Simulation summary

Calculations on B trapped at a vacancy of Ni in Ni2Si in Pnma (the lowest of the inequivalent Ni sites, B next to 8 Ni, one Si atom moved from its own site to a site of Ni) with r²SCAN yield a shortest B-Ni interatomic distance of 2.00 Å and a distance from B to the nearest ideal Si lattice site (vacant) of 0.36 Å.